formula & case & theory & remark & result \\
\hline
insertion reaction SiH$_{2}$I$_{2}$ + SiCl$_{2}$ → SiH$_{2}$ISiCl$_{2}$I in the gas phase & - & PBE0-D3(BJ)//ωB97X-D3(BJ) & - & enthalpy change of the reaction at 298 K -160.9 kJ/mol \\
Mo(110) (clean surface) & reaction toluidine → C7H8N* + H* (by N-H scission; toluidine = p-toluidine), in-plane cell area 1.12 nm², pressure of the gas 10 Pa & transition-state theory on optB88-vdW//r²SCAN+rVV10 & r2SCAN+rVV10 missed its lab check on sticking probabilities; assumes that the H is carried off; with estimated vibrations & log10 of the net turnover frequency in s⁻¹ at 150 °C, neglecting competing reactions 3.4; log10 of the net turnover frequency in s⁻¹ at 250 °C, neglecting competing reactions 4.3; log10 of the net turnover frequency in s⁻¹ at 350 °C, neglecting competing reactions 4.3; log10 of the net turnover frequency in s⁻¹ at 450 °C, neglecting competing reactions 4.3 \\
alpha-quartz SiO$_{2}$ & V$_{\mathrm{O}}$-Hf$_{\mathrm{Si}}$ pair, charge -1, spin 1/2, about C1 symmetry, nucleus: O with 1 Si at 1.58 Å and 1 Hf at 1.97 Å, 1.97 Å from the atom with the most spin & DD-PBE0 on HSE06 geometries & a lower, rearranged state exists & a$_{iso}$(¹⁷O) -1.08 MHz; ¹⁷O dipolar hyperfine coupling T (A∥ = a$_{iso}$ + 2T) -4.27 MHz; ¹⁷O quadrupolar coupling constant C$_{Q}$ -2.54 MHz; spin-up minus spin-down electron count in the atom's Voronoi cell 0.047 electrons \\
gas-phase ion-pair formation e⁻ + Si(OMe)2(OtBu) → Si(OMe)2⁺ + OtBu⁻ + e⁻ & - & PBE0-D3(BJ)//ωB97X-D3(BJ) & not checked against measurements & minimum energy thermochemically required for the reaction at 0 K 9.63 eV \\